At the ωB97M-V/C-PCM//B3LYP-D4 level, HF<sub>2</sub>⁻ attack on an YF<sub>2</sub>(H<sub>2</sub>O)-OY(OH)<sub>2</sub>(H<sub>2</sub>O) cluster representing Y<sub>2</sub>O<sub>3</sub> with Y–O bond rupture in aqueous medium (3 further explicit waters, etchant at 1 mol/L, a path on which the metal first binds the new group) (remark: this method missed its lab check; the change with temperature is unreliable; another path, with a much lower barrier, may be taken instead; the metal has fewer neighbors than in many solids, so may react far more easily than its film; the metal may hold too few waters; ωB97M-V's barriers on metals are below measured ones; forms with a further bridge, which can be much lower, were left out) shows a log10 k (Eyring, per bond, k in s⁻¹, 80 °C, 1 M etchant) of 8.4.
At the ωB97M-V/C-PCM//B3LYP-D4 level, Si-P bond breaking in the cluster Si(OH)<sub>3</sub>-PH<sub>2</sub>, modelling phosphorus-doped silicon, by HF<sub>2</sub>⁻ in aqueous solution (3 further explicit waters, etchant at 1 mol/L, associative path) (remark: this method missed its lab check; the change with temperature is unreliable) shows a log10 k (Eyring, per bond, k in s⁻¹, 80 °C, 1 M etchant) of 4.7.
According to LC-ωPBE-D3(BJ)/SMD//B3LYP-D4, the aqueous oxidation of the Ge-H bond of Ge(SiH3)3-H (a cluster model of SiGe) by H2SO5 (3 further explicit waters, etchant at 1 mol/L, its parts already together, one-step oxidation) (remark: this method missed its lab check; the change with temperature is unreliable; B3LYP-D4 and ωB97M-V disagree, so the saddle may be misplaced; ωB97M-V's barriers for Ge and SiGe are far above those from measured etch rates) has a log10 of the pseudo-first-order Eyring rate constant per bond in s⁻¹ at 80 °C and 1 mol/L preassociated etchant of -9.0 and a log10 of the pseudo-first-order Eyring rate constant per bond in s⁻¹ at 130 °C and 1 mol/L preassociated etchant of -7.3.
According to PBE0-D3(BJ)/SMD//B3LYP-D4, the aqueous cleavage of the Zr-O bond of Zr(OH)3-OZr(OH)3 (a cluster model of ZrO2) by OH⁻ (6 further explicit waters, etchant at 1 mol/L, hydrolysis) (remark: this method missed its lab check; the change with temperature is unreliable; the metal has fewer neighbors than in many solids, so may react far more easily than its film; the metal may hold too few waters; ωB97M-V's barriers on metals are below measured ones; forms with a further bridge, which can be much lower, were left out) has a log10 k (Eyring, per bond, k in s⁻¹, 80 °C, 1 M etchant) of 7.4.
According to PBE0-D3(BJ)/SMD//B3LYP-D4, the splitting of the silicon–oxygen bond in Si(OH)<sub>3</sub>-OH by an F⁻ ion in water (1 further explicit water, etchant at 1 mol/L, associative path) (remark: this method missed its lab check; the change with temperature is unreliable; with so few waters the barrier may be far off) has a log10 k (Eyring, per bond, k in s⁻¹, 80 °C, 1 M etchant) of 3.6.
At the PBE0-D3(BJ)/SMD//B3LYP-D4 level, aqueous-phase scission of the titanium–oxygen bond in Ti(OH)<sub>3</sub>-OTi(OH)<sub>3</sub> (a molecular model for TiO<sub>2</sub>) by NH<sub>3</sub> (3 further explicit waters, etchant at 1 mol/L, a path on which the metal first binds the new group) (remark: this method missed its lab check; the change with temperature is unreliable; B3LYP-D4 and ωB97M-V disagree, so the saddle may be misplaced; the metal has fewer neighbors than in many solids, so may react far more easily than its film; the metal may hold too few waters; ωB97M-V's barriers on metals are below measured ones; forms with a further bridge, which can be much lower, were left out) shows a log10 k (Eyring, per bond, k in s⁻¹, 80 °C, 1 M etchant) of 2.3.
According to PBE0-D3(BJ)/SMD//B3LYP-D4, the rupture of the Si–N linkage of SiF<sub>3</sub>–N(SiH<sub>3</sub>)<sub>2</sub> (a molecular model of silicon nitride) by H<sub>3</sub>PO<sub>4</sub> and H<sub>3</sub>O⁺ acting together in water (3 further explicit waters, etchant at 1 mol/L, its parts already together, associative path) (remark: this method missed its lab check; the change with temperature is unreliable; ωB97M-V's Si-N barriers are far below those from measured etch rates) has a log10 of the pseudo-first-order Eyring rate constant per bond in s⁻¹ at 80 °C and 1 mol/L preassociated etchant of 4.5 and a log10 of the pseudo-first-order Eyring rate constant per bond in s⁻¹ at 160 °C and 1 mol/L preassociated etchant of 4.0.
According to PBE0-D3(BJ)/SMD//B3LYP-D4, HF + H<sub>3</sub>PO<sub>4</sub> attack on the B-O bond of the borosilicate glass cluster BF<sub>2</sub>-OSi(OH)<sub>3</sub>, aqueous phase (3 further explicit waters, etchant at 1 mol/L, its parts already together, associative path) (remark: this method missed its lab check; the change with temperature is unreliable; rough, as its top isn't a saddle) has a log10 of the pseudo-first-order Eyring rate constant per bond in s⁻¹ at 80 °C and 1 mol/L preassociated etchant of 0.4 and a log10 of the pseudo-first-order Eyring rate constant per bond in s⁻¹ at 160 °C and 1 mol/L preassociated etchant of 3.1.
At the LC-ωPBE-D3(BJ)/SMD//B3LYP-D4 level, the reaction of H<sub>3</sub>O⁺(aq) with the SiO<sub>2</sub> model cluster Si(OSiH<sub>3</sub>)F<sub>2</sub>-OSiH<sub>3</sub> that hydrolyzes the Si–O bond (6 further explicit waters, etchant at 1 mol/L, associative path) (remark: this method missed its lab check; the change with temperature is unreliable; probably too high, as the hydronium must stay beside the bond) shows a log10 k (Eyring, per bond, k in s⁻¹, 80 °C, 1 M etchant) of 1.8 and a log10 k (Eyring, per bond, k in s⁻¹, 160 °C, 1 M etchant) of 1.9.
According to PBE0-D3(BJ)/SMD//B3LYP-D4, breaking of the Si–N bond in the SiCN model compound Si(CH<sub>3</sub>)(OH)<sub>2</sub>-NHSiH<sub>3</sub> by HF combined with H<sub>3</sub>PO<sub>4</sub> under aqueous conditions (3 further explicit waters, etchant at 1 mol/L, its parts already together, associative path) (remark: this method missed its lab check; the change with temperature is unreliable; ωB97M-V's Si-N barriers are far below those from measured etch rates) has a log10 of the pseudo-first-order Eyring rate constant per bond in s⁻¹ at 80 °C and 1 mol/L preassociated etchant of 6.1 and a log10 of the pseudo-first-order Eyring rate constant per bond in s⁻¹ at 160 °C and 1 mol/L preassociated etchant of 5.3.
According to LC-ωPBE-D3(BJ)/SMD//B3LYP-D4, the aqueous cleavage of the In-N bond of InF2(H2O)-NHIn(OH)2(H2O) (a cluster model of InN) by water (3 further explicit waters, in pure water, hydrolysis) (remark: this method missed its lab check; the change with temperature is unreliable; the metal has fewer neighbors than in many solids, so may react far more easily than its film; the metal may hold too few waters; ωB97M-V's barriers on metals are below measured ones; forms with a further bridge, which can be much lower, were left out) has a per-bond log10 TST rate (rate in s⁻¹) in water alone at T = 80 °C of 2.4 and a per-bond log10 TST rate (rate in s⁻¹) in water alone at T = 160 °C of 4.2.
At the ωB97M-V/C-PCM//B3LYP-D4 level, the Si-Si bond-breaking attack of OH⁻(aq) on the Si(SiH<sub>3</sub>)(OH)<sub>2</sub>-SiH<sub>3</sub> cluster model of silicon (no further explicit waters, etchant at 1 mol/L, associative path) (remark: this method missed its lab check; the change with temperature is unreliable; with so few waters the barrier may be far off) shows a log10 k (Eyring, per bond, k in s⁻¹, 80 °C, 1 M etchant) of 5.6.